Simulation summary

compound & space group & case & theory & result \\
\hline
AuMn₂S₄ & Fd3̄m & point defect Cu_Au, 1/4 substitution & PBEsol & substitution energy E_sub -0.84 eV \\
Al₂Pd₄YLa & P6̄m2 & point defect Ga_Al, 1/8 substitution & r2SCAN & lattice parameter along the a axis 4.392 Å; c-axis lattice parameter 9.441 Å; mean dopant-site bond length (CN = 6) 2.637 Å; per-atom volume change ΔV/V0 -0.091 % \\